DFT results

Formula, Space group, Method, Remark, Maximum zone-center phonon frequency (no LO-TO splitting) [cm^-1]
Ga₂AlBAs₄, R3m, GFN1-xTB (tight binding), without LO-TO splitting, 588
NaLaBi₂O₆, R3, DFT (r2SCAN), without LO-TO splitting, 532